Formula & Symmetry & System & Functional & Remark & Mean electron mass [electron masses] \\
\hline
CsMg$_{4}$Bi$_{3}$ & P4/mmm & - & TASK & - & 0.37 \\
Na$_{2}$TlInI$_{4}$ & Imma & - & LDA & - & 0.45 \\
Li$_{2}$NaTaSe$_{2}$S$_{2}$ & Fmm2 & - & LDA & - & 0.92 \\
Cs$_{2}$HgSe$_{2}$ & C2/m & +2.4% (001) biaxial strain & GGA-PBEsol & - & 0.37 \\
C$_{5}$H$_{9}$NO$_{6}$S & P$\bar{1}$ & -1.5% uniaxial deformation along [001] & LDA & doubtful & 5.86 \\
C$_{6}$H$_{12}$Se$_{2}$ & P$\bar{1}$ & pressure: 0.5 GPa & HSE06+D3 & - & 2.53 \\
Li$_{2}$RaGeSe$_{4}$ & I$\bar{4}$2m & - & HSE & - & 0.40 \\
C$_{2}$H$_{6}$N$_{4}$Se$_{2}$ & P2$_{1}$/c & - & r2SCAN+D3(BJ) & doubtful & 3.78 \\
Al3Ga3P2As4 & P3m1 & - & r²SCAN & - & 0.32 \\
C$_{18}$H$_{14}$O$_{2}$Se$_{2}$ & P$\bar{1}$ & +1.5% (001) biaxial strain & AK13 & doubtful & 1.99 \\
InI3 & - & sheet & HSE & - & 1.34 \\
C$_{4}$H$_{10}$F$_{4}$SnS$_{2}$ & P2$_{1}$/c & - & LDA & - & 2.63 \\
SrHfPb$_{2}$O$_{6}$ & F$\bar{4}$3m & - & GGA-PBEsol & - & 0.36 \\
Sr$_{2}$LaTaO$_{6}$ & C2/m & - & HSE & - & 0.71 \\
Al7P2As3Sb2 & Cm & - & GGA-PBEsol & - & 0.33 \\
Mg6SSe2Te3 & Pm & - & GGA-PBEsol & - & 0.20 \\